Simulation summary

Task: estimate the TASK on r2SCAN+rVV10 geometries result for 2H-MoS2 (P63/mmc) with Sb on 2.08% of the S sites (7.7×10²⁰ cm⁻³) (bulk layered crystal, periodic array of neutral dopants, at the undoped r2SCAN+rVV10 lattice, no spin-orbit coupling) (remark: the same calculation in HSE06 missed its lab check).
Answer: optical effective mass of the holes 0.962 m_e and unscreened plasma energy 1.05 eV

Task: estimate the PBEsol ΔSCF on r2SCAN+rVV10 geometries result for a Cl atom (in ClH2Si; bonded to Si, and to Si of the surface) of reacted SiH2Cl2 (split into ClH2Si (on C and Si) and Cl (on Si)) on bare 4H-SiC(11-20) (coverage 0.93 per nm²) (remark: its lab check passed, but had no case like this; other products may be lower).
Answer: core-level Cl 2p3/2 binding energy (from the vacuum level of the adsorbate-free surface, calibrated to one measured line) 205.98 eV

Q: What does ωB97M-V/C-PCM//B3LYP-D4 give for the wet-chemical oxidation by aqueous ClO⁻ of the Si-Si bond of SiF₂-Si on a Si(100)-like edge of a 10-atom Si cage cluster passivated with H (microsolvated by 3 additional waters, 1 mol/L etchant, concerted oxidation) (remark: this method missed its lab check)?
A: The Gibbs energy of the reactant complex relative to the separated reactants (25 °C) is 33.6 kJ/mol and the Gibbs energy of the product complex relative to the separated reactants (25 °C) is -482.6 kJ/mol.

Q: What does LAK on r2SCAN geometries give for an O atom (bonded to 4 In at 2.11 to 2.29 Å) in amorphous indium zinc oxide with an atomic In:Zn ratio of 5:1 (non-defective cell, melt-quench realization 3) (remark: such values missed their lab check; a learned potential made the glass; the sign means little, as η is near 1)?
A: The quadrupole coupling C_Q of ¹⁷O is -1.44 MHz.

Q: What does r²SCAN give for a Ga atom (neighbours O at 1.87, 1.93, 1.94 and 1.95 Å; H at 1.78 Å; nearest metal Ga at 3.02 Å; 1.78 Å from the defect) at an O vacancy holding two H (charge 0; as two H on metals; the missing O was bonded to 2 In, 1 Ga and 1 Zn; nearest metals Zn at 1.7 Å, Ga at 2.0 Å, In at 2.8 Å, In at 2.8 Å and In at 3.2 Å) in amorphous multicomponent oxide with In, Ga and Zn cations in a mole ratio of 3:2:1 (remark: such values missed their lab check; a learned potential made the glass; includes a lasting rearrangement of the glass)?
A: The quadrupole coupling C_Q of ⁷¹Ga is 20.1 MHz and the field-gradient asymmetry η is 0.39.

Q: What does r²SCAN give for Al-for-Si substitution at the CSL interface of tetragonal MoSi₂(110) and WC-type TaN(0001) (Ta-terminated) (areal solute density 1/0.71 nm⁻², commensurate 4:9 surface cells, θ = 0.1°, ε(TaN) = 2.8%, 2.5%) (remark: this method missed its lab check; an idealized interface, with no sites tried inside the TaN; the host has moments that may be an artifact; the conductor would break within itself first)?
A: The Rice-Wang change in the work of separation per solute atom (negative if embrittling) (solute on the TaN fracture surface) is 0.79 eV and the change in the work of separation per area (solute on the TaN fracture surface) is 0.18 J/m².

Task: estimate the GGA-PBEsol result for Ruddlesden-Popper-type Sr₅Hf₄O₁₃ (unstressed) (remark: not checked against measurements).
Answer: energy relative to 4 perovskite SrHfO3 + 1 rock-salt SrO 61.2 meV per formula unit

Q: What does r2SCAN+rVV10 give for the short-circuited Pd(110)/Pca2_1-Hf₀.₅Zr₀.₅O₂(001)/Pd(110) heterostructure (abrupt monodomain MFM stack, ordered alloy of 8 cation layers, fcc Pd strained to the ferroelectric's lattice, P with respect to cubic fluorite, layers numbered from tail to head of P) (remark: not checked against measurements; an electrode reconstructed)?
A: The mean cation Bader charge in cation plane 7 is 2.67 e and the mean cation Bader charge in cation plane 8 is 2.49 e.

Task: estimate the RPBE ΔSCF on r2SCAN+rVV10 geometries result for a surface Cu atom (bonded to 9 Cu, and to Cl of the adsorbate; level with the adsorbate-free surface's top heavy atom; one of 2 alike) beside intact adsorbed CCl4 on bare Cu(111) (coverage 1.14 per nm²) (remark: its lab check passed, but had no case like this; at best metastable, as a reacted form is lower).
Answer: core-level Cu 2p3/2 binding energy (from the Fermi level, calibrated to one measured line) 932.63 eV and core-level Cu 2p3/2 binding-energy shift (relative to the substrate's own line) -0.18 eV

Task: estimate the r2SCAN+rVV10//rev-vdW-DF2 result for the reaction Ru(CO)5* → Ru(CO)4* + CO* on Al-terminated RuAl(100) precovered with 14.9 Al per nm² (1.61 nm² cell) (remark: the same calculation in rev-vdW-DF2 missed its lab check on clean surfaces' barriers; an adsorbed state may be short-lived; the surface itself rearranges; the layer is metastable; further bonds break past the saddle).
Answer: activation barrier from the adsorbed reactant 0.21 eV

Q: What does LAK with a full core hole on r2SCAN geometries give for an O atom (neighbours Ga at 1.89 Å (which has 4 O), Ga at 1.96 Å (4 O), Ga at 1.98 Å (4 O), Zn at 2.19 Å (4 O); 3.83 Å from the defect) at an O vacancy (charge +2; the missing O was bonded to 3 Ga; nearest metals Ga at 2.4 Å, Ga at 2.8 Å, Ga at 2.9 Å, Ga at 3.2 Å and Ga at 3.3 Å) in amorphous multicomponent oxide with In, Ga and Zn cations in a mole ratio of 1:4:1 (remark: such values missed their lab check; a learned potential made the glass; includes a lasting rearrangement of the glass)?
A: The shift of the onset of the O K-edge absorption (relative to the same atom without the defect) is 0.13 eV and the shift of the centroid of the O K-edge absorption (relative to the same atom without the defect) is -0.26 eV.

Q: What does LAK ΔSCF on r2SCAN geometries give for the O atom (of those within 4 Å) whose 1s level changes most at an O vacancy (charge 0) in amorphous multicomponent oxide with In, Ga and Zn cations in a mole ratio of 2:1:1 (remark: not checked against measurements; a learned potential made the glass; some sites may ionize in a larger cell; some sites include a lasting rearrangement of the glass)?
A: The core-level O 1s binding-energy shift (relative to its element's mean in the defect-free film, mean over the 3 sites where it's bonded to 3 In) is -0.30 eV, the core-level O 1s binding-energy shift (relative to its element's mean in the defect-free film, mean over the 3 sites where it's bonded to 3 In and 1 Zn) is -0.12 eV, the core-level O 1s binding-energy shift (relative to its element's mean in the defect-free film, mean over the 3 sites where it's bonded to 4 In) is 0.05 eV and the core-level O 1s binding-energy shift (relative to its element's mean in the defect-free film, mean over the 3 sites where it's bonded to 1 In, 1 Ga and 2 Zn) is 0.11 eV.

Q: What does rev-vdW-DF2 give for iridium replacing one silicon atom in the topmost atomic plane of the cobalt/silicon-terminated (100) surface of CoSi (remark: this method missed its lab check on pure metals)?
A: The segregation energy (from the like site 4.4 Å deep, negative if this site is favored) is -0.47 eV.

Task: estimate the r2SCAN+rVV10 result for a C atom (in C4H10Ga; bonded to 2 H, C and Ga; C-C 1.53 Å, C-Ga 1.96 Å) of reacted GaEt3 (split into C4H10Ga (on O) and C2H5 (on Ga)) on clean (010) surface of β-Ga₂O₃ (surface coverage 0.73 nm⁻²) (remark: the surface is metastable, as it has a lower form; other products may be lower).
Answer: shortest bond length C-H 1.09 Å, longest bond length C-H 1.10 Å and height above the adsorbate-free surface's top heavy atom 2.6 Å

Q: What does r²SCAN give for Sb on Si's site next to Te on Si's site in diamond cubic Si (Fd-3m) (in its lowest form at each charge) (remark: the pair may not be bound)?
A: The lowest principal value of the elastic dipole (positive if it expands the crystal) (charge +2, Fermi level at the valence band top) is 14.2 eV, the middle principal value of the elastic dipole (positive if it expands the crystal) (charge +2, Fermi level at the valence band top) is 14.2 eV and the highest principal value of the elastic dipole (positive if it expands the crystal) (charge +2, Fermi level at the valence band top) is 18.7 eV.

Task: estimate the r2SCAN+rVV10 result for the removal of one surface atom as Au(g) on initially unpassivated gold (100) surface with hydrogen adsorbed to an areal density of 3.0 atoms/nm² (1.34 nm² surface cell) (remark: not checked against measurements; an upper bound).
Answer: removal energy (at the easiest site found, with any ligands taken from the surface) 4.49 eV

Task: estimate the GGA-PBEsol result for the band of the Zn-C stretch of CH3 bonded to Zn (one mode per cell) at the reacting site after the step Zn(CH3)2(g) + H* → ZnCH3* + CH4(g) (at a surface P atom; with one H on each dimer) on In₀.₅Ga₀.₅P(001)-(2×2) surface covered by H (cell area 1.3 nm²) (remark: not checked against measurements; the product may have lower forms; rough, from few k-points).
Answer: infrared intensity (per cell, summed over both in-plane directions) 8.1 km/mol

Q: What does rev-vdW-DF2 on r2SCAN+rVV10 geometries give for the reaction Al-O + H2 → Al-H + H-O of one molecule with one Al-O bond in LaAlO₃ (amorphous) (3-bond average, typical sites) (remark: the same calculation in r2SCAN+rVV10 missed its lab check on reaction energies; a learned potential made the glass; the search is unsure in glasses with a metal; many such bonds gave no path; at some sites the attacked bond doesn't fully break)?
A: The reaction energy (from the free gas and the empty glass, negative if favourable) is 1.68 eV.

Task: estimate the r²SCAN result for a H interstitial complexed with Cl substituting for S (Hᵢ–Cl_S) in zincblende ZnS (defect charge of 0).
Answer: Bader charge of Zn (mean over 2 atoms 1.9 Å from the defect's centre) 0.95 e, Bader charge of Zn (mean over 2 atoms 3.1 Å from the defect's centre) 0.97 e, Bader charge of S (mean over 4 atoms 3.5 Å from the defect's centre) -0.93 e, Bader charge of Zn (mean over 2 atoms 3.9 Å from the defect's centre) 0.95 e, Bader charge of S (mean over 3 atoms 4.4 Å from the defect's centre) -0.93 e and Bader charge of S (one atom 4.7 Å from the defect's centre) -0.94 e

Task: estimate the r²SCAN result for an H atom (neighbours In at 1.85 Å (which has 4 O), In at 1.91 Å (4 O); nearest O at 2.48 and 2.73 Å; H at 2.15 Å) at an O vacancy holding two H (charge 0; as two H on metals; the missing O was bonded to 1 In and 2 Ga; nearest metals Ga at 2.0 Å, In at 2.1 Å, Ga at 2.5 Å, In at 3.0 Å and Ga at 3.4 Å) in amorphous multicomponent oxide with In, Ga and Zn cations in a mole ratio of 2:3:1 (remark: such values missed their lab check, which had only other elements; a learned potential made the glass).
Answer: quadrupole coupling C_Q of ²H 0.048 MHz and field-gradient asymmetry η 0.61

Task: estimate the binary-encounter-Bethe (BEB) theory on G0W0 levels//ωB97X-D3(BJ) result for gaseous AlF(NH2)2 (name: diamidofluoroaluminium) (remark: not checked against measurements).
Answer: total electron-impact ionization cross section at 10 eV 0.00302 Å², total electron-impact ionization cross section at 12 eV 0.379 Å², total electron-impact ionization cross section at 15 eV 1.09 Å², total electron-impact ionization cross section at 20 eV 2.96 Å², total electron-impact ionization cross section at 30 eV 5.80 Å² and total electron-impact ionization cross section at 50 eV 8.37 Å²

Q: What does DD-PBE0 on HSE06 geometries give for S substituting for O (S_O) in ordered Hf₀.₅Zr₀.₅O₂ (Pc) (polar orthorhombic phase, Hf and Zr in alternate (001) planes, charge -1, spin 1/2, on the O site with 1 Hf and 2 Zr at a mean 2.11 Å, about C1 symmetry, nucleus: O with 2 Zr at 2.13 to 2.14 Å and 2 Hf at 2.15 to 2.20 Å, 2.13 Å from the atom with the most spin)?
A: The isotropic ¹⁷O hyperfine coupling a is 1.10 MHz, the axial ¹⁷O hyperfine coupling b (A∥ = a + 2b) is -5.81 MHz, the quadrupole coupling eQVzz/h of ¹⁷O is -1.07 MHz and the net spin on the atom (in its Voronoi cell) is 0.071 electrons.

Task: estimate the rev-vdW-DF2//r2SCAN+rVV10 result for the etch step (*N)2SiF2 + Cl(g) → (*N)SiClF2 + *N• (Cl• breaking the Si-N back bond, from the Si side; once the site has reacted with 1 HF) on amorphous Si3N4 with 4.3 F and 4.3 NH per nm² (four-coordinate silicon site, initial bond distances 1.58 and 1.58 Å to fluorine, 1.73 and 1.74 Å to nitrogen, 1.16 nm² cell) (remark: r2SCAN+rVV10 missed its lab check on barriers; a barrierless path may exist; a higher saddle may lie on the way; a lower path may exist; any barrier to the etchant's arrival is left out; its edge-sharing tetrahedra may be unusually reactive; one patch of a glass that a learned potential made; one site of one small amorphous model; semilocal DFT tends to lower or remove radicals' barriers; the saddle covers only a later part of the step; the surface is metastable, as it has a lower form).
Answer: activation barrier (from the adsorbed state) 0.93 eV

Task: estimate the r²SCAN result for a H interstitial complexed with Zn substituting for Sn (Hᵢ–Zn_Sn) in rutile SnO₂ (P4₂/mnm) (charge -1, C1 symmetry, local vibrational mode: the 2nd highest of 2, a bend or wag of H across its bond to O).
Answer: share of the mode's kinetic energy (on the defect's H) 0.93, share of the mode's kinetic energy (on an O 0.98 Å from the defect's H) 0.06 and angle of the motion from the c axis (for the defect's H) 69 degrees